DFT results

formula	functional	remark	result
Si$_{0.76}$B$_{0.24}$O$_{0.752}$N$_{0.752}$ glass	r2SCAN+rVV10	a learned potential made the glass	density 2.605 g/cm³; Young's modulus 148 GPa; mean coordination of the cations 3.74; mean bond length 1.641 Å; formation energy -1.84 eV/atom
33.3Ta$_2$O$_5$-50.7TiO$_2$-16ZrO$_2$ glass (mol%)	r2SCAN with HSE06's shift	a learned potential made the glass	theoretical Tauc gap 4.36 eV; refractive index at 633 nm 2.211
amorphous Ge10Se60Te30	r2SCAN+rVV10	a learned potential made the glass	density 4.777 g/cm³; Young's modulus 15.9 GPa; mean coordination 2.29; mean bond length 2.507 Å; formation energy 0.0104 eV/atom
As$_{26}$Ge$_{20}$Te$_{49}$Se$_5$ glass	r²SCAN	a learned potential made the glass	static dielectric constant 17.4
68.4ZnO-31.6In$_2$O$_3$ glass (mol%)	r²SCAN	a learned potential made the glass	static dielectric constant 14.9
36.2ZnO-29.4SnO$_2$-13In$_2$O$_3$-21.5WO$_3$ glass (mol%)	r²SCAN	a learned potential made the glass	static dielectric constant 13.8
Ge$_{10}$Te$_{70}$S$_{20}$ glass	r2SCAN with HSE06's shift	a learned potential made the glass	refractive index at 1550 nm 4.273
P$_{15}$Te$_{50}$S$_{35}$ glass	r2SCAN+rVV10	a learned potential made the glass	density 4.248 g/cm³; Young's modulus 16.8 GPa; mean coordination 2.26; mean bond length 2.477 Å; formation energy 0.0158 eV/atom
Sb$_{23}$Ge$_7$S$_{50}$Se$_{20}$ glass	r2SCAN with HSE06's shift	a learned potential made the glass	refractive index at 1550 nm 2.613
67.5SiO$_2$-18.5K$_2$O-10.6Na$_2$O-3.3Li$_2$O glass (mol%)	r2SCAN with HSE06's shift	a learned potential made the glass	theoretical Tauc gap 5.42 eV; refractive index at 633 nm 1.497
C$_{88}$B$_{12}$ glass (ρ = 3.311 g/cm³)	r2SCAN+rVV10	a learned potential made the glass	Young's modulus 821 GPa; mean coordination 3.98; mean bond length 1.543 Å; formation energy 0.567 eV/atom; pressure 23 GPa
Ge$_{31}$Si$_{19}$Te$_{36}$S$_{14}$ glass	r2SCAN with HSE06's shift	a learned potential made the glass; this method failed a lab check: Tauc gap, between like materials	theoretical Tauc gap 0.777 eV